{"formula": "EuCuSH", "sg": "P4/nmm", "xc": "DFT-PBEsol", "largest spin moment on one atom [μB]": 6.575}
{"formula": "NbFe4Co", "sg": "F-43m", "xc": "GAM", "remark": "doubtful", "energy of formation [eV per atom]": 0.1}
{"formula": "AuNiF6", "sg": "P-3", "xc": "DFT-HSE06", "remark": "doubtful: it includes the strain energy of another functional's geometry", "energy of formation [eV per atom]": -1.3}
{"formula": "KNi₂Sb₂P₂", "sg": "Immm", "case": "sheared by +3% between the [010] and [001] axes", "xc": "optB88-vdW", "density of states within about 0.2 eV of the Fermi level [states/eV per atom]": 0.425}
{"formula": "HfNiSi2", "sg": "Pmn21", "xc": "DFT-HSE06", "volume [Å³ per atom]": 14}
{"formula": "Mg₂Zr₂Mn", "sg": "I4/mmm", "xc": "mBEEF", "density of states within about 0.2 eV of the Fermi level [states/eV per atom]": 0.705}
{"formula": "CdCoRhO4", "sg": "Pnma", "xc": "PBE+U", "net moment [μB per atom]": 0.0}
{"formula": "Ba₂BO₃Br", "sg": "P321", "xc": "MACE-MPA-0 (machine-learned potential)", "remark": "without LO-TO splitting", "top optical phonon [cm⁻¹]": 1184}
{"formula": "Bi₂CN₂O₂", "sg": "P3̄m1", "xc": "RPA@r2SCAN", "remark": "doubtful: it includes the strain energy of another functional's geometry", "energy of formation [eV per atom]": -0.4}
{"formula": "ZrCoNi₂Al₄", "sg": "P4/mmm", "xc": "PET-OMat-S (machine-learned potential)", "remark": "without LO-TO splitting", "top optical phonon [cm⁻¹]": 358}
{"formula": "In₇AlN₄P₄", "sg": "P3m1", "xc": "PET-OMat-S (machine-learned potential)", "shear modulus (Hill average) [GPa]": 34.16, "Young's modulus (Hill average) [GPa]": 89.75, "elastic constant C11 [GPa]": 126.8, "elastic constant C12 [GPa]": 53.33, "elastic constant C13 [GPa]": 53.23, "elastic constant C33 [GPa]": 151.2}
{"formula": "Fe₃GaC₂", "sg": "P6₃/mmc", "xc": "PET-OMat-S (machine-learned potential)", "bulk modulus [GPa]": 179}